Calculated properties

Calculations on MgCdGe (space group F-43m) with LDA (VWN) (remark: doubtful: it includes the strain energy of another functional's geometry) yield an excess enthalpy over a mechanical mixture of Fm-3m Mg2Ge and Fm-3m Cd2Ge of -31.93 meV per atom.